Simulation summary

According to r2SCAN+rVV10, a surface Si atom (bonded to 3 O, and to F of the adsorbate; 1.6 Å below the adsorbate-free surface's top heavy atom) beside reacted NF3 (split into CH3F2N (with CH3 from the slab, with no bond to the surface) and F (on Si)) on am-SiO2 with a surface concentration of 4.1 Si-CH3 moieties per nm² (surface coverage 0.69 nm⁻²) (remark: one small patch, and a learned potential made the glass; other products may be lower) has a d_min(Si–O) of 1.60 Å, a d_max(Si–O) of 1.64 Å and a substrate–adsorbate bond distance d(Si–F) of 1.59 Å.